DFT results

[PBE0-D3(BJ)//ωB97X-D3(BJ)] gaseous MnCp(CO)2(N2)⁺, doublet, cation of: dicarbonyl(cyclopentadienyl)(dinitrogen)manganese: electronic energy of the quartet relative to the doublet = 0.42 eV, electronic energy of the sextet relative to the doublet = 0.59 eV
[B2GP-PLYP-D3(BJ)//ωB97X-D3(BJ)] gaseous MnEt(CO)4⁺, doublet, cation of: tetracarbonyl(ethyl)manganese: electronic energy of the quartet relative to the doublet = 1.17 eV
[B2GP-PLYP-D3(BJ)//ωB97X-D3(BJ)] gaseous CoH(cod)⁻, doublet, anion of: (1,5-cyclooctadiene)hydridocobalt: electronic energy of the quartet relative to the doublet = 0.19 eV